First-principles data

gas-phase reaction Ru(CO)4(NMe3) → Ru(CO)4 + NMe3 by a collision-limit estimate on r²SCAN-D4//PBE0-D3(BJ) (remark: not checked against measurements) → log10 of an upper bound on the high-pressure rate constant in s⁻¹ (200 °C) 8.1, log10 of an upper bound on the high-pressure rate constant in s⁻¹ (300 °C) 10.1, log10 of an upper bound on the high-pressure rate constant in s⁻¹ (400 °C) 11.5